First-principles data

Ga dangling bond with two As and one O back-bond near the Al2O3/cation-terminated In0.5Ga0.5As(001) interface, 0.5 Å into the In0.5Ga0.5As from interface 1, the upper cation-terminated (001) face of In0.5Ga0.5As against Al2O3, total charge 0, reaction: Ga• + H2 → Ga-H + H
functional: HSE06 + transition-state theory with a kT/h prefactor
remark: one path at one site in one model; the released atom ends up bonded, not free; not checked against measurements
log10 of the zero-point-corrected forward rate per second (at 125 °C): 2.0
log10 of the zero-point-corrected forward rate per second (at 400 °C): 6.7

H interstitial near the interface between HfO2/SiO2 and Si0.75Ge0.25(001) strained to Si, 0.4 Å into the Si0.75Ge0.25 from interface 4, the lower (001) face of Si0.75Ge0.25 against SiO2, bonded to 2 Si at charge +1, bonded to 1 Si at charge -1, Fermi level at the VBM of Si0.75Ge0.25, against H2 molecules
functional: DFT (r2SCAN)
remark: one site in one model; not checked against measurements
formation energy (charge +1): 0.80 eV
formation energy (charge 0): 1.24 eV
formation energy (charge -1): 1.19 eV

β-Si3N4(0001) surface with 6.0 NH2 and 6.0 NH groups per nm², surface N atom (bonded to 3 H and Si; donating an H bond to Br, donating an H bond to N; level with the adsorbate-free surface's top heavy atom) beside reacted HBr (split into Br (with no bond to the surface) and H (on N)), adsorbed at an areal density of 0.67/nm²
functional: PBEsol ΔSCF on r2SCAN+rVV10 geometries
remark: its lab check passed, but had no case like this; other products may be lower
core-level N 1s binding energy (from the vacuum level of the adsorbate-free surface, calibrated to one measured line): 403.86 eV
core-level N 1s binding-energy shift (relative to the substrate's own line): 3.31 eV

low-density amorphous InGaZnO4 (5.24 g/cm³), In atom (with a share of the trapped electrons; neighbours O at 2.08, 2.30, 2.40 and 2.42 Å; nearest metal Zn at 2.78 Å; 4.0 Å from the defect) at interstitial H (charge -1; as a hydroxyl; nearest metals Ga at 2.4 Å, Zn at 2.5 Å, Ga at 2.6 Å, Zn at 2.6 Å and Zn at 3.0 Å)
functional: HSE06 ΔSCF on r2SCAN geometries
remark: not checked against measurements; a learned potential made the glass; metals trap two of the electrons, and in HSE06 such forms are almost never as stable as charge +1; includes a lasting rearrangement of the glass; without the cell's charged background, about 0.2 eV higher per unit of positive charge
core-level In 3d binding-energy shift (relative to its element's mean in the defect-free film): -0.15 eV

Cu2O(100) with 5.6 bridging OH per 100 Å² (model for the native oxide on copper), 3-hexyne adsorbed, at a gas pressure of 10 Pa, in a 1.43 nm² simulation cell
functional: transition-state theory on optB88-vdW//r2SCAN+rVV10
remark: not checked against measurements
log10 of the equilibrium fractional coverage by the intact molecule, ignoring reactions (250 °C): -5.5

decomposition of O2* to 2 O* on Si-terminated Mo3Si(110)
functional: optB88-vdW//rev-vdW-DF2
remark: the same calculation in rev-vdW-DF2 missed its lab check; it probably has a faster way to split
activation barrier from the adsorbed reactant: 0.01 eV
energy of the transition state relative to the gas-phase reactant: -2.58 eV

the reaction Mo(NH3)Br2* → MoBr2* + NH3* on Mo/N-terminated β-Mo2N(001)
functional: harmonic transition-state theory on r2SCAN+rVV10//rev-vdW-DF2
remark: the same calculation in rev-vdW-DF2 missed its lab check on barriers
log10 of the forward rate constant in s⁻¹ (200 °C): 4.3
log10 of the forward rate constant in s⁻¹ (300 °C): 5.9
log10 of the forward rate constant in s⁻¹ (400 °C): 7.0

ethanethiol molecule adsorbed on the clean (110) surface of InP, molecular adsorption, coverage 0.68 nm⁻²
functional: r2SCAN+rVV10
deformation energy of the surface: 0.10 eV
deformation energy of the adsorbate: 0.02 eV
interaction energy of the deformed adsorbate and surface: -1.18 eV
nonlocal dispersion term of the adsorption energy: -0.25 eV

amorphous In-Ga-Zn-O (In:Ga:Zn = 10:1:1), O atom (bonded to 3 In and 1 Ga at 1.91 to 2.47 Å), melt-quench model no. 2, without defects
functional: DFT (r2SCAN)
remark: such values missed their lab check; a learned potential made the glass
quadrupole coupling C_Q of ¹⁷O: 2.37 MHz
field-gradient asymmetry η: 0.74

the gas-phase dissociative electron attachment e⁻ + SiF2(NEt2) → SiF2⁻ + NEt2
functional: ωB97M-V//ωB97X-D3(BJ)
remark: not checked against measurements
thermochemical threshold energy at 0 K: 1.61 eV

initially clean Al(100) after adsorption of 6.3 Cl atoms per nm², removal of one surface atom as AlCl2(g), cell area 1.27 nm²
functional: r2SCAN+rVV10
remark: not checked against measurements; a rebuilt layer, which a real surface needn't reach; an upper bound
removal energy (at the easiest site found, with any ligands taken from the surface): 2.54 eV

isolated system of one neutral helium atom and one neutral zirconium atom, pair energy minus the sum of the isolated-atom energies, lowest state found
functional: scalar-relativistic MP2
remark: not checked against measurements
interaction energy (0.3 Å apart): 725.9 eV
interaction energy (0.35 Å apart): 523.7 eV
interaction energy (0.4 Å apart): 384.2 eV
interaction energy (0.45 Å apart): 284.5 eV
interaction energy (0.5 Å apart): 212.9 eV
interaction energy (0.6 Å apart): 123.5 eV

isolated system of one neutral bromine atom and one neutral rhodium atom, lowest state found, impact parameter b = 0, vs. Ecm
functional: scalar-relativistic r2SCAN
remark: not checked against measurements
distance of closest approach (at 1000 eV): 0.643 Å
distance of closest approach (at 3000 eV): 0.4625 Å

perovskite superlattice with SrTiO3 and BaTiO3 layered parallel to the (001) plane, 1 and 1 cation planes in turn, stress-free, space group Cm, pseudocubic axes a ≤ b
functional: r2SCAN+rVV10
remark: this method missed its lab check; the cell is polar, so this may be a frozen ferroelectric's response; omits the quantum motion that keeps real SrTiO3 non-polar
soft-mode frequency along a: 104 cm-1
soft-mode frequency along b: 104 cm-1
soft-mode frequency along c: 139 cm-1
soft-mode share of the ionic permittivity along a: 0.15
soft-mode share of the ionic permittivity along b: 0.15
soft-mode share of the ionic permittivity along c: 0.66

Pt(111) (clean surface), bis(cyclopentadienyl)dimethylhafnium adsorbed, at a gas pressure of 10 Pa, in a 1.07 nm² simulation cell
functional: transition-state theory on r2SCAN+rVV10
remark: a lower, reacted state exists; its electronic state is in doubt
log10 of the equilibrium fractional coverage by the intact molecule, ignoring reactions (250 °C): 0.0

AlN(0001) surface with spectator H adatoms away from the reaction site, reaction NH2* + H* → NH* + H2(g) (elimination from an adsorbed fragment; the group's H leaves with the other site's H) at two neighbouring top atoms (Al-NH2 and Al-H), H-covered to 0.75 monolayer, 1.00 nm² periodic surface cell
functional: r2SCAN+rVV10
remark: the surface rearranged as it relaxed
zero-point correction to the activation barrier: -0.11 eV
zero-point correction to the reaction energy (to the separated products): -0.24 eV

amorphous In-Zn oxide (In:Zn = 1:5), O atom (bonded to 4 Zn; 3.90 Å from the defect) at interstitial H (charge +1; as a hydroxyl; nearest metals Zn at 2.5 Å, Zn at 2.5 Å, Zn at 2.6 Å, Zn at 2.7 Å and Zn at 2.8 Å)
functional: HSE06 on r2SCAN geometries
remark: such values missed their lab check; a learned potential made the glass; includes a lasting rearrangement of the glass
quadrupole coupling C_Q of ¹⁷O: 1.54 MHz

hydroxylated α-Al2O3(0001) with 15.3 bridging OH/nm², reaction O-MoCl4* + H2O → O-MoCl3(OH)* + HCl (co-reactant's ligand exchange; following O-H* + MoCl5 → O-MoCl4* + HCl; the grafted Mo is bonded to one O of the surface), surface supercell of 1.37 nm²
functional: HSE06-D3(BJ)//r2SCAN+rVV10
remark: not checked against measurements
adsorption energy before reaction (negative if bound): -0.70 eV
reaction energy (from the separated reactants to the separated products): 0.35 eV
reaction energy (from the separated reactants to the adsorbed products, before desorption): -0.22 eV
desorption energy of the gaseous product: 0.58 eV

removal of C2H4 from gaseous Pt(C2H4)(CO)2 to leave Pt(CO)2
functional: ωB97M-V//ωB97X-D3(BJ)
remark: not checked against measurements
bond dissociation energy at 0 K: 1.13 eV

rutile-phase TiO2 containing 2 Al in place of Ti and 1 vacant O site per 16 formula units, lowest arrangement found, (101) film clamped to the lattice of IrO2, space group Cm, the ideal rutile cell's axes
functional: PBEsol on r2SCAN+rVV10 geometries
remark: this method missed its lab check; the rutile cell can't hold a distortion that may lower it; functionals give different space groups; for one orientation of the dopants
optical permittivity along a: 6.36
optical permittivity along b: 6.17
optical permittivity along c: 7.69

TiN(111), with a full layer of O in the places of the next N, and H on one O in three, reaction O-[C5H13O2Si]* + MoCl5 → O-MoCl4* + [C5H13O2Si]Cl at a full inhibitor layer of trimethoxy(propyl)silane (bound by Si(nPr)(OMe)3 + H* → SiC5H13O2* + CH4O; 1.8 per nm²), 1.62 nm² cell
functional: r2SCAN+rVV10
remark: not checked against measurements; the adsorbed precursor is ionized, so this holds only at about one per cell
activation barrier (from the adsorbed state): 2.43 eV

Cl on O's site in amorphous In-Zn oxide (In:Zn = 1:1), at an O site originally bonded to Zn at 1.97 Å, In at 2.17 Å, In at 2.17 Å, In at 2.22 Å
functional: HSE06 (relaxed in HSE06)
remark: a learned potential made the glass; not checked against measurements; one site in one model
reaction energy of filling the O vacancy (negative if favourable) (from ½Cl2, charge +2 when empty and +1 when filled, Fermi level at the conduction band minimum): -1.62 eV

SiH2I(ads) → SiHI(ads) + H(ads) on Si-terminated NbSi2(10-12)
functional: rev-vdW-DF2
remark: this method missed its lab check; a bond is so stretched that an adsorbate may be little more than its pieces; further bonds break past the saddle
activation barrier from the adsorbed reactant: 0.20 eV

HF-adsorbed fluorinated m-ZrO2(-111) (rearranged, with surface F, 3.0 HF/nm²), removal of one surface atom as H2O(g), cell area 1.33 nm²
functional: HSE06//r2SCAN+rVV10
remark: not checked against measurements; a rebuilt layer, which a real surface needn't reach; an upper bound
removal energy (at the easiest site found, with any ligands taken from the surface): 1.38 eV

gas-phase reaction SbCl3(NH2Me) → SbCl3 + MeNH2
functional: a collision-limit estimate on r2SCAN-D4//PBE0-D3(BJ)
remark: not checked against measurements
log10 of an upper bound on the high-pressure rate constant in s⁻¹ (200 °C): 11.5
log10 of an upper bound on the high-pressure rate constant in s⁻¹ (300 °C): 12.6

hydroxylated wurtzite ZnO(10-10), with 3.0 terminal OH, 3.0 bridging OH and 3.0 H2O per nm², reaction O-H* + ZrCl4 → O-ZrCl3* + HCl (first ligand exchange), surface supercell of 1.34 nm²
functional: r2SCAN+rVV10
remark: not checked against measurements
reaction energy (from the separated reactants to the separated products, at the best site found): -1.15 eV

amorphous In-Ga-Zn-O (In:Ga:Zn = 2:2:1), O atom (neighbours Zn at 1.95 Å (which has 4 O), Ga at 1.97 Å (6 O), Zn at 2.03 Å (4 O), In at 2.24 Å (6 O); 2.54 Å from the defect) at interstitial H (charge 0; as H on metal; nearest metals Zn at 2.0 Å, Zn at 2.1 Å, Ga at 2.8 Å, Zn at 2.9 Å and Ga at 3.0 Å)
functional: LAK on r2SCAN geometries
remark: a learned potential made the glass; this form is never the stable one in HSE06
net s spin on the atom (in its PAW sphere): 0.004 electrons
net p spin on the atom (in its PAW sphere): 0.051 electrons

Mg1 Sr1 (Pm-3m, #221), r2SCAN-relaxed structure
functional: r2SCAN + SOC + Boltzmann transport with a constant relaxation time
remark: the same calculation in r2SCAN missed its lab check on Hall coefficients for a constant mean free path
ordinary weak-field Hall coefficient at 295 K (negative if electron-like): 1.28 ×10⁻¹⁰ m³/C

Si–O bond cleavage in Si(OH)3-OSiH3 (a cluster model of SiO2) by F⁻ in aqueous solution, 2 additional explicit water molecules, 1 M etchant, associative mechanism
functional: r2SCAN-D4/SMD//B3LYP-D4
remark: this method missed its lab check
Gibbs energy barrier at 25 °C (largest rise from the reactants or any minimum reached first): 45.9 kJ/mol
log10 of the Eyring rate per bond in s⁻¹ (25 °C, 1 mol/L of etchant): 4.8

CH4(ads) → CH3(ads) + H(ads) on Al-terminated Al3Ti(110)
functional: r2SCAN+rVV10//rev-vdW-DF2
remark: the same calculation in rev-vdW-DF2 missed its lab check
activation barrier from the adsorbed reactant: 1.70 eV
energy of the transition state relative to the gas-phase reactant: 1.57 eV

the gas-phase addition WOCl4 + HI → W(OH)Cl4I
functional: ωB97X-D3(BJ)
H-I distance (broken bond, in the product): 2.87 Å
H-I Mayer bond order (broken bond, in the product): 0.00
W-I distance (new bond in the product): 2.69 Å
W-I Mayer bond order (new bond in the product): 1.05
H-O distance (new bond in the product): 0.97 Å
H-O Mayer bond order (new bond in the product): 0.91

bare Si(100), with buckled dimers (p(2×2)), surface Si atom (bonded to H and 3 Si; 0.3 Å below the adsorbate-free surface's top heavy atom) beside reacted AsH3 (split into AsH2 (on Si) and H (on Si)), coverage 0.85 per nm²
functional: r2SCAN on r2SCAN+rVV10 geometries
remark: other products may be lower
Bader charge of Si (ground state): 0.67 e
Bader charge of Si (with the core hole, counting its charge): -0.71 e